A (100) slab of SnSi₂Ge₃ (space group Pmn2₁) (8.2 Å film, hydrogen-capped) was studied in HSE06@PBE, where its ionization potential equals 4.97 eV.
The (110) surface of 3C-SiC (space group F-43m) (4.6 Å film, hydrogen-capped) was studied in r2SCAN+D3(BJ), where its ionization potential equals 5.45 eV.
Within LAK, the (001) surface of AgP2 (space group P21/c) (14.2 Å film) is found to have an ionization potential of 5.37 eV.
A two-dimensional structure of HfTiN₂Cl₂ (space group P2₁/m) (1 layer) was studied in PBE+D3(BJ), where its ionization potential equals 6.33 eV.
Within rev-vdW-DF2, a two-dimensional structure of CrSiTe₃ (space group R3̄) (2 layers) is found to have an ionization potential of 5.18 eV.
A (112̄0) slab of Pb₅SSe₂Te₂ (space group R3m) (8.8 Å film) was studied in r2SCAN meta-GGA, where its ionization potential equals 4.90 eV.
The (11-20) surface of Ga3P2As (space group P3m1) (3.9 Å film) was studied in HSE06@PBE, where its ionization potential equals 5.85 eV.
Within MS2, a sheet of MoSeTe (space group P3m1) (2 layers) (remark: doubtful) is found to have an ionization potential of 5.67 eV.
A (001) slab of rock salt CdO (9.4 Å film) was studied in r2SCAN meta-GGA, where its ionization potential equals 4.98 eV.
A (112̄0) slab of Pb₂SSe (space group P3m1) (6.3 Å film) was studied in TPSS, where its ionization potential equals 4.56 eV.
A (112̄0) slab of MgZnO₂ (space group P3m1) (4.9 Å film) was studied in r2SCAN meta-GGA, where its ionization potential equals 5.83 eV.
Within HSE06@PBE, a two-dimensional structure of WMoO₄ (space group Cm) (2 layers) is found to have an ionization potential of 6.73 eV.
Within HSE06@PBE, a two-dimensional structure of Mo₃S₄Se₂ (space group Cm) (2 layers) (remark: doubtful) is found to have an ionization potential of 5.46 eV.
A film with its surfaces parallel to the (110) planes of InAs (about 9 Å thick, with Sb for the outermost As) was studied in DFT (PBEsol), where its ionization potential equals 4.46 eV.
A (112̄0) slab of Mg₂PCl (space group P6̄m2) (11.2 Å film) was studied in DFT-LDA, where its ionization potential equals 5.13 eV.
Within DFT-LDA, a two-dimensional structure of alpha-PtO₂ (space group P3̄m1) (1 layer) is found to have an ionization potential of 7.44 eV.